Simulation summary

Pd$_2$SrP$_4$, (100) thin film, slab thickness of about 10 Å, indexed in the ordered cell, P atoms nearest the surface replaced with Sb by BEEF-vdW → work function 4.15 eV
Au$_3$Sb$_2$ [Ibam], (010) surface plane, 5.7 Å thick film by hybrid DFT (HSE06) → work function 4.65 eV